Formula; Space group; Theory; Result
Ca2AgSi (calcium silver silicide); P2_1/m, monoclinic; DFT-r2SCAN; "interband contribution to ε2 at 3 eV 8.0; interband contribution to ε2 at 5 eV 4.9"
Ca-Pd-Bi compound CaPdBi3; Amm2, orthorhombic; r²SCAN+rVV10; "interband contribution to ε2 at 0.5 eV 105; interband contribution to ε2 at 0.75 eV 69; interband contribution to ε2 at 1 eV 43; interband contribution to ε2 at 1.25 eV 35; interband contribution to ε2 at 1.5 eV 26; interband contribution to ε2 at 2 eV 20"